DFT (PBEsol) predicts that ordered CsSnCl<sub>2.5</sub>I<sub>0.5</sub> (#38) (+2% biaxial strain parallel to (001), zero out-of-plane strain) has an E(ε) − E(0) of 4.789 meV atom⁻¹ and an average in-plane stress (tensile positive) of 1.011 GPa.

PET-OMAD-S (machine-learned potential) predicts that Cd2Zn3S2Se3 (R3m) (+2% biaxial strain in the (11-20) plane, other dimensions held) has an E(ε) − E(0) of 7.969 meV atom⁻¹ and an average in-plane stress (tensile positive) of 2.622 GPa.